Simulation summary

BiSb3Te6 (R3m), +0.5% biaxial strain in the (0001) plane by DFT (LDA) => E_strain 0.352 meV atom⁻¹, direction-averaged in-plane stress σ_ip (positive for tension) 0.348 GPa
InAl2GaS6 (R3), +2.4% biaxial strain in the (11-20) plane by DFT (LDA) => E_strain 10.14 meV atom⁻¹, direction-averaged in-plane stress σ_ip (positive for tension) 3.769 GPa
Li3PS4 (I-42m), +2% uniaxial strain along [110] by DFT-PBEsol => E_strain 0.603 meV atom⁻¹, uniaxial stress (tension positive) 0.494 GPa
monoclinic ordered W0.75Mo0.25Se1.5Te0.5 (Pm), biaxially strained by -2.4% in the (001) plane by SevenNet-l3i5+D3(BJ) (machine-learned potential) => E_strain 14.41 meV atom⁻¹, direction-averaged in-plane stress σ_ip (positive for tension) -4.660 GPa
monoclinic HfPtS2Se2 (P2/m), shear strain of +2.25% between the [001] and [010] directions by PBE+D3(BJ) => E_strain 1.121 meV atom⁻¹, shearing stress (τ) 0.762 GPa
monoclinic ordered In0.75Ga0.25N (Cm), biaxially strained by -2.4% in the (001) plane by CHGNet 0.3.0 (machine-learned potential) => E_strain 6.672 meV atom⁻¹, direction-averaged in-plane stress σ_ip (positive for tension) -2.997 GPa
rhombohedral ordered Ga0.5Al0.5N (R3m), biaxially strained by +3% in the (0001) plane by PET-MAD-S 1.6 (machine-learned potential) => E_strain 28.02 meV atom⁻¹, direction-averaged in-plane stress σ_ip (positive for tension) 13.05 GPa
CaF2 (Fm-3m), -0.5% biaxial strain in the (001) plane by DFT-PBE => E_strain 0.672 meV atom⁻¹, direction-averaged in-plane stress σ_ip (positive for tension) -0.869 GPa